compound, symmetry, case, theory, remark, result
YGaAl2N4, "P3m1, No. 156", -, GW (G0W0 from PBE), -, calculated minimum direct energy gap 3.298 eV
In2HfNbSi2, "P-3m1, No. 164", -, DFT (PBE), -, mean atomic volume 18.6 Å^3/atom
HfMoNbN3, "Imm2, No. 44", -, PET-OMat-S (machine-learned potential), without LO-TO splitting, top zone-centre optical mode 620 cm-1
CuGe2Zn3O6, "P4mm, No. 99", at 1.5 GPa, MS2, doubtful, mean density of states in a window of roughly ±0.4 eV centred on EF 0.145 states/eV per atom
Ga4SeS3, P3m1, -, PBE+D3(BJ), -, mean atomic volume 22.2 Å^3/atom
Mg2BeZnTe4, "R3m, No. 160", -, DFT (PBE), -, CBM effective mass 0.14 m_e
Sn3SiO8, R-3, +1% biaxial strain in the (0001) plane, MACE-MPA-0 (machine-learned potential), -, strain energy 3.292 meV/atom; average in-plane stress (tensile positive) 4.981 GPa
GeSi7, "R3, No. 146", biaxially strained by -1% in the (0001) plane, GFN1-xTB (tight binding), -, mean atomic volume 20.2 Å^3/atom
Sn5GeSi2, "Cm, No. 8", -, r2SCAN meta-GGA, -, mean atomic volume 29.5 Å^3/atom
InTiO3, "Pm-3m, No. 221", -, DFT (PBE), -, mean atomic volume 12.0 Å^3/atom
AgB3P3, "Pm, No. 6", -, rSCAN, doubtful: it includes the strain energy of another functional's geometry, E_f 0.15 eV/atom
YSi2VO8, I-4m2, -, SevenNet-l3i5 (machine-learned potential), -, mean atomic volume 11.1 Å^3/atom
LiAgF4, "P21/c, No. 14", +4.5% [100] uniaxial strain, PBE+D3(BJ), doubtful, CBM effective mass 3.42 m_e
Ba2TiNbTe6, "P-3m1, No. 164", -, SevenNet-0 (machine-learned potential), -, stiffness matrix element C44 1.85 GPa
Ca3FeF8, "Cmcm, No. 63", -, PBE+U, -, largest atomic spin magnetic moment 3.790 μB
LaIr3Si2, "P6/mmm, No. 191", -, r2SCAN meta-GGA, -, minimum optical phonon frequency ω_min at the Γ point (imaginary modes negative) 68.76 cm-1